First-principles data

We ran transition-state theory on HSE06-D3(BJ)//r2SCAN+rVV10 on the reaction O-[C3H9Si]* + Ru(dmpd)2 → O-Ru(dmpd)* + [C3H9Si]dmpd (Ru(dmpd)2 = bis(2,4-dimethylpentadienyl)ruthenium) at a full inhibitor layer of (dimethylamino)trimethylsilane (bound by SiMe3(NMe2) + H* → SiC3H9* + C2H7N; 2.8 per nm²), less one molecule per cell, on a-SiO2 slab with 4.1 surface OH per nm² (in-plane cell area 1.45 nm², pressure of the gas 10 Pa) (remark: not checked against measurements; from a constrained structure, not a true saddle; one patch of a glass that a learned potential made; the slab has a lower form; with estimated vibrations) and found that its log10 of the rate constant from the adsorbed state in s⁻¹ at 250 °C is -14.8. When the reaction O-H* + WCl5 → O-WCl4* + HCl (first ligand exchange) on hydroxylated α-Al2O3(0001), with 15.3 bridging OH per nm² (1.37 nm² cell) is calculated with r2SCAN+rVV10, the product-state bond length of the newly formed W–O bond is 1.72 Å. We ran PBEsol ΔSCF on r2SCAN+rVV10 geometries on a Hf atom (in ClHHfO; bonded to O and Cl, and to 2 O of the surface) of the adsorbed product of the step (O)2HfCl2* + H2O → (O)2HfCl(OH)* + HCl (earlier: HfCl4 binds at O-H and loses Cl as HCl, then the grafted group loses Cl as HCl to another O-H) on hydroxylated monoclinic HfO2(-111), with 2.3 terminal OH and 2.3 bridging OH per nm² (coverage 0.76 per nm²) (remark: its lab check passed, but had no case like this; its calibration, in a metal, may not carry over; the product may have lower forms; less sure for a transition metal in a compound) and found that its Hf 4f7/2 binding energy (referenced to the vacuum level of the adsorbate-free surface, calibrated to one measured line) is 21.41 eV. When a Zn atom (bonded to 5 O; 3.17 Å from the defect) at an O vacancy (charge +2; the missing O was bonded to 2 In, 1 Ga and 1 Zn; nearest metals Zn at 2.0 Å, In at 2.4 Å, Ga at 2.6 Å, In at 2.8 Å and Zn at 3.2 Å) in InGaZnO4 (amorphous, quench rate = 3 K/ps) is calculated with HSE06 on r2SCAN geometries (remark: such values missed their lab check; a learned potential made the glass), the ⁶⁷Zn quadrupole coupling C_Q (eQV_zz/h) is -19.8 MHz.